First-principles data

At the r²SCAN+rVV10//rev-vdW-DF2 level, the breakup of surface-bound CH2NC into an adsorbed CHNC fragment and one hydrogen adatom on the scandium/silicon-terminated (010) face of ScSi (c the shortest axis, b the longest) (remark: not checked against measurements; the program warned about an electronic state) shows a reaction energy (each species adsorbed separately) of 0.34 eV.

According to r²SCAN+rVV10, the reaction MoCl5 → MoCl4* + Cl* at a full inhibitor layer of butanethiol (bound by BuSH → C4H9S* + H*; 0.8 per nm²) on bare amorphous HfO2 surface (in-plane cell area 1.19 nm²) (remark: not checked against measurements; one patch of a glass that a learned potential made) has a reaction energy (from the separated reactants to the adsorbed products) of -3.10 eV.

According to HSE06-D3(BJ)//r²SCAN+rVV10 with a ωB97M-V cluster correction, the reaction GeH3* + H* → GeH2* + H2(g) (elimination from an adsorbed fragment; the group's H leaves with the other site's H, and its Ge atom bonds to that site) at the two atoms of one dimer (Si-GeH3 and Si-H) on otherwise H-saturated Si(001)(2×1) (in-plane supercell area 2.36 nm²) (remark: not checked against measurements) has a reaction energy (to the separated products) of 1.45 eV, a reaction energy (to the adsorbed products, before desorption) of 1.37 eV and a desorption energy of the gaseous product of 0.08 eV.

According to RPBE//rev-vdW-DF2, the reaction TiBr* → Ti* + Br* on Si-terminated C54-TiSi2(111) (remark: this method puts whole depositions too far uphill) has a reaction energy (each species adsorbed separately) of 1.14 eV.

According to r²SCAN on r²SCAN+rVV10 geometries, the reaction Si-O + NH3 → Si-NH2 + H-O of one molecule with one Si-O bond in amorphous MgSiO3 (at one 1.63 Å bond picked as typical, with the attacked Si bonded to 4 O, and the leaving O to 2 Si at an angle of 125° to the bond) (remark: the same calculation in r2SCAN+rVV10 missed its lab check on reaction energies; a learned potential made the glass; other bonds change too; the search is unsure in glasses with a metal) has a reaction energy (from the free gas and the empty glass, negative if favourable) of 1.96 eV.

According to r²SCAN+rVV10//rev-vdW-DF2, the reaction SiH3Cl* → SiH3* + Cl* on Ni/Si-terminated NiSi(111) (remark: not checked against measurements) has a reaction energy (each species adsorbed separately) of -1.53 eV.

According to rev-vdW-DF2, decomposition of adsorbed CHCHCHCHCH to adsorbed CHCHCH and adsorbed C2H2 on the Cu(111) surface (remark: not checked against measurements) has a reaction energy (each species adsorbed separately) of 0.82 eV.

According to RPBE//rev-vdW-DF2, Si3H8* → SiH3SiH2SiH2* + H* on the Si-terminated tetragonal MoSi2(112) surface (remark: not checked against measurements) has a reaction energy (each species adsorbed separately) of -1.14 eV.